Simulation summary

compound; symmetry; system; method; remark; result
hexagonal diplatinum silicide; -; Al_Pt defect (11-fold site), doped with 8.33% aluminum; HSE06; -; density of states within about 0.4 eV of the Fermi level 0.159 states/eV per atom
S8 V1 Zr3; R-3m, No. 166; sheet, thickness of 2 layers; LDA; -; work function 6.17 eV
Mn1 Se4 Sn1; P2/m, No. 10; sheet, thickness of 2 layers; rVV10; -; magnetic moment 0.47 μB per atom
As1 Nb3 P2; Fdd2, No. 43; (100)-oriented surface, 4.8 Å slab; PBEsol; -; work function 4.61 eV
Co4 Fe1 Ga3; R-3m, No. 166; neutral V_Fe defect, 32-atom supercell, referenced to the pure elements; PBEsol; -; formation energy 1.78 eV
FeSi-type RuGe; -; In_Ru defect, 1 in every 16 substituted; PBEsol; -; substitution energy 1.76 eV
L12 Mn3Sb; Pm-3m, No. 221; (111)-oriented surface, 6.5 Å slab; HSE06; -; calculated band gap 0.00 eV
ordered W0.75Mo0.25S0.75Te1.25; P1, No. 1; neutral V_S defect (site 1 of 3), supercell size: 24 atoms; r2SCAN+rVV10; -; "mean outward shift of the defect site's first shell of neighbours -0.064 Å; largest shift of a host atom 0.126 Å"
scandium(III) selenide; R-3m, No. 166; sheet, thickness of 3 layers; r2SCAN+rVV10; -; ionization energy 6.65 eV
ordered Hf2.5Zr0.5GaO; Amm2, No. 38; -; r²SCAN; -; "density of states within about 0.4 eV of the Fermi level 0.481 states/eV per atom; energy of mixing from Zr3GaO and Hf3GaO in the Cmcm structure 2.638 meV/atom"
Ga3 Zn1 Zr2; R-3m, No. 166; neutral Zn_Ga defect, supercell size: 24 atoms; BEEF-vdW; -; density of states within about 0.4 eV of the Fermi level 0.527 states/eV per atom
Ba1 H4 Ti1; R-3m, No. 166; -; r²SCAN; -; formation energy -0.27 eV per atom
ordered MoGe0.5Si1.5; P4mm, No. 99; (110)-oriented surface, 9.1 Å slab; r2SCAN+rVV10; -; work function 4.25 eV
Ga4 Sb2 Sn1 Te1; I-42m, No. 121; I_Te defect, 1 in every 4 substituted; SG4; doubtful: it includes the strain energy of another functional's geometry; substitution energy 0.72 eV
La2 Rh1 Sn4; Amm2, No. 38; (110)-oriented surface, 4.8 Å slab; optB88-vdW; -; density of states within about 0.2 eV of the Fermi level 0.611 states/eV per atom
Al2 In1 Ir3; P4/mmm, No. 123; neutral V_Ir defect (8-fold site), 24-atom supercell, referenced to the pure elements; r²SCAN; -; formation energy 1.84 eV
In2 Sc1 Zr9; P4/mmm, No. 123; neutral Zr_In defect, supercell size: 24 atoms; r²SCAN; -; density of states within about 0.4 eV of the Fermi level 1.167 states/eV per atom
Co3 Cu2 Ni1; P-6m2, No. 187; (11-20)-oriented surface, 7.4 Å slab; vdW-DF2; -; magnetic moment 0.90 μB per atom
ordered InAs0.6Sb0.4; C2/m, No. 12; -; r²SCAN; -; "lattice constant a 13.02 Å; lattice constant b 5.846 Å; lattice constant c 9.207 Å"
rock-salt niobium carbide; Fm-3m, No. 225; Ce_Nb defect, 1 in every 16 substituted; PBEsol; -; substitution energy 1.98 eV
Al6 Cu3 Mn1; P3m1, No. 156; (11-20)-oriented surface, 8.2 Å slab; HSE06; doubtful: it includes the strain energy of another functional's geometry; surface energy 1.06 J/m²
Co1 Rh1 Ti4; P4/mmm, No. 123; -; SevenNet-l3i5 (machine-learned potential); -; "elastic constant C44 34.25 GPa; Poisson's ratio (Hill average) 0.391; longitudinal speed of sound in a polycrystal 5.665 km/s; transverse speed of sound in a polycrystal 2.395 km/s; elastic Debye temperature 326.2 K"
Ag6 Ga5 Zn1; C2/m, No. 12; -; GAM; -; density of states within about 0.4 eV of the Fermi level 0.309 states/eV per atom
SrMnF6; R-3m; -; HSE06; doubtful; electron effective mass 1.96 electron masses